DFT-r2SCAN predicts that a metal with a share of the trapped electrons at interstitial H (charge -1; with two electrons trapped on metals) in amorphous InGaZnO4 (cooled at 270 K/ps) (remark: such values missed their lab check; a learned potential made the glass; some sites include a lasting rearrangement of the glass; most sites are probably less stable than at charge +1) has a mean absolute ⁷¹Ga quadrupolar coupling constant C_Q over 8 sites where that atom is Ga of 18.7 MHz, a minimum absolute ⁷¹Ga quadrupolar coupling constant C_Q among 8 sites where that atom is Ga of 8.5 MHz, an upper end of the range of unsigned ⁷¹Ga quadrupole couplings C_Q at 8 such gallium sites of 36.7 MHz and a ⁷¹Ga NMR C_Q magnitude spread (1σ, 8 sites where that atom is Ga) of 10.4 MHz.